Computed values

crystal & space group & system & method & remark & result \\
\hline
titanium germanide (TiGe2) & #70 & (001)-oriented surface, C54 structure, axes b < a < c, 17.5 Å slab, cut between atomic planes 2.19 Å apart, with Ti and Ge outermost on both sides, reconstructed in a cell of 5.04 × 8.63 Å, for the Ge atom 0.24 Å below the outermost atom & DFT (r2SCAN) & the slab may have begun to change phase, so it may depend on the thickness & QTAIM atomic charge -0.34 e; d_min(Ge-Ge) 2.542 angstrom \\
Si & - & pair made of the vacancy and substitutional Te (Vac_Si–Te_Si), lowest-energy structure taken separately for each charge & hybrid DFT (HSE06) & - & lowest eigenvalue of the elastic dipole tensor in charge state +1, with the Fermi level at the VBM (positive for lattice expansion) -15.7 eV; intermediate principal component of the defect elastic dipole in charge state +1, Fermi energy at the valence-band maximum, positive for a defect that expands the host 0.9 eV; maximum eigenvalue of the elastic dipole tensor P_ij for q = +1 and E_F = E_VBM (positive = expansive) 5.2 eV \\
NH2/H-terminated AlN(10-10) (one NH2 on each top-layer Al, one H on each top-layer N) & - & Ta atom (in H7N3Ta; bonded to 3 N, and to 2 N of the surface) of the adsorbed product of the step N-H* + N-Ta(NH2)4* → (N)2Ta(NH2)3* + NH3 (earlier: TaCl5 binds at N-H and loses Cl as HCl, then NH3 replaces the grafted group's Cl with NH2, releasing HCl (four times)), θ = 1.08 nm⁻² & HSE06 ΔSCF on r2SCAN+rVV10 geometries & its lab check passed, but had no case like this; one NH2 had gained or lost an atom beforehand, which the equation doesn't show; its calibration, in a metal, may not carry over; the product may have lower forms; less sure for a transition metal in a compound & Ta 4f7/2 core ionization energy (relative to the vacuum level of the surface with no adsorbate, calibrated using one experimental peak) 28.27 eV \\
a-GaZnO (Ga:Zn = 5:1) & - & O atom (bonded to 3 Ga and 1 Zn; to 2 Ga and 2 Zn without the defect; 3.26 Å from the defect) at interstitial H (charge -1; as a hydroxyl; nearest metals Ga at 2.3 Å, Ga at 2.4 Å, Ga at 2.4 Å, Zn at 2.7 Å and Ga at 3.1 Å) & HSE06 on r2SCAN geometries & such values missed their lab check; a learned potential made the glass; metals trap two of the electrons; includes a lasting rearrangement of the glass & ¹⁷O QCC (C_Q) -3.80 MHz \\
C40 MoSi2 & - & Pt in an interstitial position (Pt_i), chemical potentials referenced to the elemental phases & r2SCAN with HSE06 band edges & an unsure finite-size correction; a lower state may be missing; not checked against measurements & energy of defect formation with the Fermi level at the gap centre 3.96 eV; q minimizing the formation energy E_f(q) at E_F = E_g/2 above the VBM 0.00 e \\
a-InGaZnO4 (6.9 OH/nm²) & - & band of the symmetric Si-Cl stretch of Cl bonded to Si (mixed with the skeletal bend at Si bonded to two Cl, O and Si; Si-Si stretch of Si bonded to three Cl and Si; the 3rd highest in wavenumber of 3 such; one mode per cell) at the reacting site after the step O-H* + Si2Cl6 → O-Si(SiCl3)Cl2* + HCl (SiCl3 = trichlorosilyl), in-plane cell area of 1.2 nm² & rev-vdW-DF2 & one small patch, and a learned potential made the glass; the product may have lower forms & mean length of the bonds involved in the stretch 2.068 angstrom \\
diamond (C) & - & substitutional O (O_C), N↑ − N↓ equivalent to 1 μB at q = -1 and 0 μB at q = -2 & DFT (r2SCAN) & one charge would lose its carrier to a band; such values missed their lab check & E_rel (q = -1, from the q = -2 geometry) 0.08 eV; Huang-Rhys parameter for charge state -1, from the relaxed geometry of charge state -2 0.99; accepting-mode phonon energy ħΩ for charge state -1, along the -1/-2 configuration coordinate 80 meV; E_rel (q = -2, from the q = -1 geometry) 0.09 eV; Huang-Rhys parameter for charge state -2, from the relaxed geometry of charge state -1 1.1; accepting-mode phonon energy ħΩ for charge state -2, along the -1/-2 configuration coordinate 88 meV \\
theta-Al2O3 & C2/m & Hf on Al's site next to interstitial H, charge 0, Cs symmetry, local vibrational mode: the 2nd highest of 3 & DFT (r2SCAN) & - & H→D isotope shift of the defect's harmonic vibrational frequency -396.2 1/cm; ratio of harmonic wavenumbers before and after replacing the H atom in the defect with deuterium 1.366; harmonic wavenumber shift Δν for ¹⁸O-for-¹⁶O substitution at one oxygen atom 2.18 Å from the defect's hydrogen -2.3 1/cm \\
Ga segregant at the Ti-terminated Cu(111)/TiN(111) coincidence interface & - & solute replacing Cu, d = 1.1 Å from the interface plane, solute density 1/0.66 nm⁻², coincidence cell 4:3, twist 30°, ε(TiN) = -2.4%, -2.4% & DFT (r2SCAN) & not checked against measurements; an idealized interface, with no sites tried inside the TiN & segregation energy from substitutional solution in bulk copper (negative when the solute is bound) -0.31 eV \\
a-HfO2/a-InGa3Zn2O8 stack & - & O atom (bonded to 1 Al at 1.94 Å, 1 Ga at 2.10 Å and 2 Hf at 2.27 to 2.28 Å; bonded to the added Al; 0.9 Å into the amorphous InGa3Zn2O8 from the interface) at Al on Ga's site with added H (charge +1; 1.4 Å into the amorphous InGa3Zn2O8 from the interface) in a stack & PBEsol ΔSCF on HSE06 geometries & atoms' shifts narrowly missed their lab check; one small model of the interface & O 1s chemical shift relative to the same atom in the absence of the defect 0.23 eV; ΔE_B^initial(O 1s) vs. the same atom without the defect 0.09 eV; ΔE_B^final(O 1s), screening term only, vs. the same atom without the defect 0.14 eV \\
wurtzite AlN with Mg on 8.33% of the cation sites and Zr on 8.33% of the cation sites & - & (0001) film at +2% biaxial strain, one quasi-random Al40Mg4Zr4N48 cell, uniform polarization reversal through the layered hexagonal structure & DFT (LDA) & the same calculation in r2SCAN+rVV10 missed its lab check; real films switch at far lower fields & intrinsic coercive field from max. dE/dP along the path, forward switching 17.8 MV/cm; backward-switching intrinsic E_c, from the steepest gradient of the energy–polarization path 17.7 MV/cm \\
Si–Si bond scission by HF2⁻ in water for the silicon model cluster SiH2(SiH3)–SiH3 & - & explicit solvation by 2 further H2O, 1 mol dm⁻³ etchant, by an associative mechanism & ωB97M-V/C-PCM//B3LYP-D4 & this method missed its lab check & G_rel of the reactant complex (RC) at 25 °C, with the infinitely separated reactants set to zero 35.3 kJ mol⁻¹; relative Gibbs energy of TS1 (Si-F formation, 25 °C, separated reactants taken as zero) 68.3 kJ mol⁻¹; free energy of intermediate 1 (adduct) at 25 °C with respect to the separated reactants 61.3 kJ mol⁻¹; free energy of intermediate 2, with the bond cleaved and a new group on the centre, relative to the isolated reactants at 25 °C 97.2 kJ mol⁻¹; ΔG of TS3 vs. separated reactants (Si-O bond forming, 2 H transfers, 25 °C) 94.9 kJ mol⁻¹; ΔG of the product complex vs. separated reactants (25 °C) -66.4 kJ mol⁻¹ \\
crystalline InGaZnO4 (R3m) at a substitutional Te doping level of 1.4×10²¹/cm³ (Ga-site fraction 11.1%) & - & layered Ga/Zn ordering, periodically repeated neutral impurities of C_s symmetry, r2SCAN lattice of the pure host crystal, spin-orbit coupling not included & LAK on r2SCAN geometries & not checked against measurements; another form is close in energy, and other methods may prefer it & calculated first moment of the lowest majority-spin in-gap impurity band above the VBM 0.26 eV; calculated E_IB,bottom − E_V for the lowest majority-spin impurity band in the gap 0.02 eV; calculated upper edge of the lowest majority-spin in-gap impurity band above the VBM 0.31 eV; occupancy of the lowest majority-spin impurity band in the band gap 100 %; tellurium share of the lowest majority-spin impurity-derived band in the band gap 20 %; localisation on the atoms neighbouring Te of the lowest majority-spin in-gap impurity band 51 % \\
2H-WSe2 & - & P at the Se position (P_Se), 2H polytype, at the measured lattice, charge -1, C3v symmetry, local vibrational mode: the highest of 2 & DFT-PBEsol & - & harmonic vibrational frequency 373 1/cm \\
elementary step HCHO* → CH2* + O* on D0₂₃-type ZrAl3(110) with Al termination & - & - & harmonic transition-state theory on RPBE//rev-vdW-DF2 & - & log10(k_1/s⁻¹), forward step, T = 200 °C 3.7; log10(k_1/s⁻¹), forward step, T = 300 °C 5.3; log10(k_1/s⁻¹), forward step, T = 400 °C 6.4; base-10 logarithm of the per-site reverse rate constant in s⁻¹ at 300 °C and unit coverages -10.0; common logarithm of the reaction probability per molecule striking the surface from the gas at 300 °C -0.4 \\
ligand dissociation Rh(CF3C(O)CC(CF3)O)(CO)2* → Rh(CO)2* + CF3C(O)CC(CF3)O* on the (100) facet of Rh & - & - & harmonic transition-state theory on optB88-vdW//rev-vdW-DF2 & the same calculation in rev-vdW-DF2 missed its lab check on barriers; only an estimate, as no saddle converged & log10(k_1/s⁻¹), forward step, T = 200 °C 7.1; log10(k_1/s⁻¹), forward step, T = 300 °C 8.1; log10(k_1/s⁻¹), forward step, T = 400 °C 8.8; base-10 logarithm of the per-site reverse rate constant in s⁻¹ at 300 °C and unit coverages 3.7 \\
clean (001) face of HfO2 in the monoclinic phase & - & O atom (bonded to 2 H, and to 2 Hf of the surface; donating an H bond to O) of intact adsorbed H2O, θ = 0.95 nm⁻² & r2SCAN ΔSCF on r2SCAN+rVV10 geometries & not checked against measurements; the surface is metastable, as it has a lower form; at best metastable, as a reacted form is lower & O 1s CLS relative to O coordinated to 2 H in an isolated H2O molecule 0.03 eV; initial-state contribution to the O 1s core-level shift relative to O bonded to 2 H in gas-phase H2O 2.69 eV; final-state effect on the O 1s core-electron binding energy shift from O bonded to 2 H in gaseous H2O -2.66 eV \\
bare GaN(10-10) & - & O atom (bonded to O, and to N of the surface) of intact adsorbed O3, coverage 1.01 per nm² & r2SCAN ΔSCF on r2SCAN+rVV10 geometries & not checked against measurements; at best metastable, as a reacted form is lower; less sure, as electrons probably drifted into a level that the hole pulls down & O 1s core-level shift with respect to O bound to another O in gaseous O3 -3.81 eV; final-state relaxation contribution to the O 1s chemical shift referenced to O bonded to O in the free O3 molecule -2.94 eV \\
antipolar orthorhombic (Pbca) Hf0.5Zr0.5O2 with Lu on 6.25% of the cation sites and compensating vacancies on 1.56% of the O sites & - & clamped to the polar phase's (111) plane at +2% biaxial strain, in its own lowest orientation, one quasi-random Hf15Zr15Lu2O63 cell & HSE06 on r2SCAN+rVV10 geometries & not checked against measurements & highest occupied energy level vs. that of the ferroelectric Pca2_1 film, aligned on the anions -0.07 eV; conduction band edge relative to that of the polar Pca21 film, with levels aligned at the anions 0.12 eV \\
Ga2O3 glass & - & reaction Ga-O + HCl → Ga-Cl + H-O of one molecule with one Ga-O bond, one bond chosen as representative, 2.01 Å long, coordination 6 O at the attacked Ga and 3 Ga at the leaving O, angles to the bond at that O 107° and 131° & rev-vdW-DF2 on r2SCAN+rVV10 geometries & the same calculation in r2SCAN+rVV10 missed its lab check on reaction energies; a learned potential made the glass; other bonds change too; the search is unsure in glasses with a metal; the molecule falls apart with no barrier & reaction energy relative to the gas-phase molecule and the pristine glass (negative = exothermic) 1.10 eV \\
the reaction 5 Mo(CO)6(g) + 3 SiCl4(g) + 6 H2(g) → Mo5Si3(s) + 30 CO(g) + 12 HCl(g) & - & - & ωB97M-V with measured sublimation enthalpies and rev-vdW-DF2's formation energy of the solid & this method missed its lab check & change in enthalpy on reaction, ΔH, at 298 K 16.88 eV \\
Ge_2O≡Ge dangling bond near the Ge(001)/GeO2 interface & - & 0.9 Å into the Ge from interface 1, total charge 0, reaction: Ge-H + NH3 → Ge-NH2 + H2 & DFT (r2SCAN) & one path at one site in one model; the bonds that change differ from those named; an end point may not be fully relaxed; may include a change elsewhere in the stack; more than one step, with one saddle converged; not checked against measurements & reverse barrier 1.94 eV \\
Si–O bond cleavage in Si(OH)2F-OH by H2O in the aqueous phase & - & 3 additional explicit water molecules, pure water, associative mechanism & PBE0-D3(BJ)/SMD//B3LYP-D4 & this method missed its lab check & G_rel of the reactant complex (RC) at 25 °C, with the infinitely separated reactants set to zero 1.4 kJ mol⁻¹; relative Gibbs energy of TS1 (Si-O formation, 25 °C, separated reactants taken as zero) 39.7 kJ mol⁻¹; free energy of intermediate 1 (adduct) at 25 °C with respect to the separated reactants 35.9 kJ mol⁻¹; ΔG‡ of TS2 (2 H transfers) measured from the separated reactants at 25 °C 52.6 kJ mol⁻¹; G_rel of intermediate 2 (adduct, 25 °C, reference: reactants at infinite separation) 42.2 kJ mol⁻¹; ΔG(separated reactants → adduct IM3) at 25 °C 32.8 kJ mol⁻¹ \\
SiO2 on Si(001) under 1.5% biaxial tension & - & Si atom (bonded to 4 Si at 2.36 to 2.63 Å; 2.1 Å from the defect's centre; 3.4 Å into the Si from the interface) at a Si vacancy (charge -1; spin moment 1 μB; 2.1 Å into the Si from the interface) in a stack & hybrid DFT (HSE06) & one small model of the interface; atoms move off their sites & ground-state IAO charge of Si -0.11 e \\